DFT results

Crystal	Symmetry	Case	Theory	Result
Al2MgGeN4(210)	Pmn21	-	r2SCAN meta-GGA	surface formation energy 2.1 J/m^2
La3As2Te(131)	C2/m	-	r2SCAN meta-GGA	surface formation energy 0.6 J/m^2
double perovskite InNaCs2Cl6	-	-	r2SCAN meta-GGA	net spin moment 0.0 μB/atom
Ga3ZnY4	Imm2	-	revTPSS	E_f -0.6 eV per atom
stannite SnMgCu2S4	-	-	r2SCAN+rVV10	net spin moment 0.0 μB/atom
stannite-type SnZnCu2S4	-	-	ensemble Monte Carlo (on r2SCAN's valleys corrected by HSE06)	drop in electron drift velocity from its peak to its value at twice the peak field 20 %; electron vd,max 1.47 10⁷ cm/s; electric field to reach 90% of the maximum electron drift velocity 17 kV/cm; Monte Carlo electron mobility along the field 1400 cm2/V·s; field Ep at the maximum of the electron velocity-field characteristic 25 kV/cm; average energy per electron in an electric field of 100 kV/cm 0.424 eV
TaCrO4	I41md	-	r2SCAN+U	net spin moment 0.0 μB/atom
Th2CN4	P-3m1	-	r2SCAN meta-GGA	E_f -1.5 eV per atom
Y4Ra3O9	R32	-	DD-RSH-CAM with spin-orbit coupling	calculated band gap Eg 5.6 eV
Y4As3	R-3m	-	anisotropic Eliashberg theory in r2SCAN	anisotropic Migdal–Eliashberg critical temperature Tc (r²SCAN, SOC-corrected where applicable) 0.0 K
PbK6Se4	P63mc	-	r2SCAN+rVV10	compression modulus 15 GPa
Ba3Fe3SbSi2O14	P321	-	r2SCAN+U	volumetric mass density 4.88 g/cm^3; energy relative to the most stable decomposition products -16 meV/atom
Er2ZnGe4	Amm2	-	r2SCAN+rVV10	atomic volume 19 Å3/atom
Tl12As	Im-3	-	r2SCAN meta-GGA	compression modulus 30 GPa
ZnAg2SiTe4	I-4	temperature: 600, bands: hse06, carriers: holes, doping: 19	phonons at Γ and the response to a field (r2SCAN+rVV10)	static dielectric constant used in AMSET 11.1; effective polar optical phonon energy 22 meV
Zn2Cd2Te3Se	C2	temperature: 300	Boltzmann equation in PBEsol	average lattice thermal conductivity at 300 K from the Boltzmann transport equation (PBEsol) 4.77 W/m·K; PBEsol Boltzmann-transport lattice thermal conductivity κl along the lowest-κ direction at 300 K 4.61 W/m·K; κL,max/κL,min at 300 K from the PBEsol phonon BTE 1.06; mean frequency-normalised phonon broadening at 300 K from Boltzmann transport with the PBEsol functional 1.63 %; interband tunnelling share of κ_lat at 300 K (Boltzmann equation, PBEsol functional) 1.70 %